Computed values

MgPd6Ga (space group #65), (221) surface | DFT (r2SCAN) | surface energy γ 1.36 J/m²
BaAg4Te3 (space group P4/mmm), (101) surface | r2SCAN+rVV10 | surface energy γ 0.47 J/m²
ScFe3Si2 (space group #191), (30-31) surface | DFT (r2SCAN) | surface energy γ 2.16 J/m²
Ti4SiC2 (space group Cmcm), (011) surface | DFT (r2SCAN) | surface energy γ 2.30 J/m²
chi-Fe5C2, (11-1) surface | DFT (r2SCAN) | surface energy γ 2.10 J/m²
ordered Al2CSe0.5S0.5 (space group #156), (10-12) surface | DFT (r2SCAN) | surface energy γ 0.90 J/m²
double perovskite Sr2YIrO6 (space group #14), (010) surface | DFT (r2SCAN) | surface energy γ 1.38 J/m²
Cd3Te2Se (space group #44), (010) surface | r2SCAN+rVV10 | surface energy γ 0.37 J/m²
Hf2Pd (space group I4/mcm), (321) surface | DFT (r2SCAN) | surface energy γ 1.91 J/m²
Zr2Fe3Al (space group P63/mmc), (10-12) surface | DFT (r2SCAN) | surface energy γ 2.26 J/m²
AgCuZnGeTe4 (space group #82), (100) surface | DFT (r2SCAN) | surface energy γ 0.52 J/m²
BaAu4Al4 (space group #87), (121) surface | DFT (r2SCAN) | surface energy γ 1.04 J/m²